Calculated properties

La2O2P2PdRh in No. 115 by DFT (r2SCAN) -> ΔH_f -2.16 eV per atom
AsB3La4Rh12 in No. 229 by DFT (r2SCAN) -> ΔH_f -0.70 eV per atom
TbCuSb2 (terbium copper antimonide) in No. 129 by DFT (r2SCAN) -> ΔH_f -0.72 eV per atom
La2MnTaN5 (lanthanum manganese tantalum nitride) in No. 36 by DFT (r2SCAN) -> ΔH_f -1.25 eV per atom
Bi2CSbSc5 in No. 123 by DFT (r2SCAN) -> ΔH_f -0.87 eV per atom
C6H12O12·2H2O in P-1 by r²SCAN+rVV10 -> ΔH_f -0.93 eV per atom
CaZrP (calcium zirconium phosphide) in No. 129 by DFT (r2SCAN) -> ΔH_f -1.07 eV per atom
LaBiIn2Se4 (lanthanum bismuth indium selenide) in No. 10 by r²SCAN+rVV10 -> ΔH_f -0.96 eV per atom
ordered SnTe0.75Se0.25 in No. 65 by r²SCAN+rVV10 -> ΔH_f -0.31 eV per atom
LiTl4F5 (lithium thallium fluoride) in No. 87 by DFT (r2SCAN) -> ΔH_f -2.13 eV per atom
intermetallic CeYPt2 in No. 38 by DFT (r2SCAN) -> ΔH_f -1.27 eV per atom
Hf6Sn2Ge (hafnium tin germanide) in No. 189 by DFT (r2SCAN) -> ΔH_f -0.52 eV per atom
intermetallic LaSc5Ir4 in No. 123 by DFT (r2SCAN) -> ΔH_f -0.90 eV per atom
La3Pt2Sn4 in C2/m by DFT (r2SCAN) -> ΔH_f -0.99 eV per atom
Sc2MgPd3 in P4/mmm by DFT (r2SCAN) -> ΔH_f -0.86 eV per atom
intermetallic Y3Mg3AuZn2 in No. 189 by DFT (r2SCAN) -> ΔH_f -0.46 eV per atom